DFT-PBEsol gives Al4Sb3P in P-43m (-3% biaxial strain in the (001) plane) a density of 4.024 g/cm³, a mean distance to the nearest neighbour of 2.492 Å, a shortest distance from Al to its first shell of neighbours of 2.413 Å, a longest distance from Al to its first shell of neighbours of 2.626 Å and a strain normal to the (001) plane of 2.943 %. DFT-PBEsol gives vacancy-ordered double perovskite rubidium hexachlorotitanate in Fm-3m a density of 2.963 g/cm³, a mean distance to the nearest neighbour of 2.595 Å, a lattice constant a of 9.889 Å and a mean distance from the Ti site to its 6 nearest neighbours of 2.337 Å. In the lab, it shows a density of 2.92 g/cm³ (298 K) and a = 9.94 Å (K2PtCl6 type (J1_1)). DFT-PBEsol predicts that In3Cu3Sn2 in Pmm2 has a density of 7.850 g/cm³, a mean distance to the nearest neighbour of 2.673 Å, a lattice constant a of 4.134 Å, a lattice constant b of 6.376 Å, a lattice constant c of 6.199 Å and a mean distance from the In site to its 12 nearest neighbours of 3.139 Å. DFT-PBEsol predicts that Hf2Nb2TaC5 in R3m has a density of 11.38 g/cm³, a mean distance to the nearest neighbour of 2.241 Å, a lattice constant a of 3.183 Å, a lattice constant c of 39.12 Å and a mean distance from the Ta site to its 6 nearest neighbours of 2.227 Å. rev-vdW-DF2 predicts that WReSe3Te in P3m1 has a density of 9.275 g/cm³, a mean distance to the nearest neighbour of 2.570 Å, a lattice constant a of 3.416 Å, a lattice constant c of 13.02 Å and a mean distance from the Re site to its 6 nearest neighbours of 2.524 Å. DFT-PBEsol gives InB2Sb2As in Imm2 a density of 6.068 g/cm³, a mean distance to the nearest neighbour of 2.240 Å, a lattice constant a of 3.850 Å, a lattice constant b of 11.47 Å, a lattice constant c of 5.637 Å and a mean distance from the B site to its 4 nearest neighbours of 2.258 Å. DFT-PBEsol predicts that HfZrCr4N6 in P3m1 has a density of 8.144 g/cm³, a mean distance to the nearest neighbour of 2.092 Å, a lattice constant a of 3.063 Å, a lattice constant c of 14.10 Å and a mean distance from the Cr site to its 6 nearest neighbours of 2.085 Å. DFT-PBE gives Al4As2NSb in Pm a density of 3.939 g/cm³, a mean distance to the nearest neighbour of 2.224 Å, a lattice constant a of 5.434 Å, a lattice constant b of 3.844 Å, a lattice constant c of 7.941 Å and a β of the conventional cell of 90.26 °.